First-principles data

crystal  space group  system  theory  remark  net magnetization [μ_B/atom]
copper nickel iodide Cu2NiI4  No. 121  -  PBEsol  -  0.00
ScSbNi2O6  No. 146  -0.5% biaxial strain in the (11-20) plane  r2SCANh  not the ground state  0.40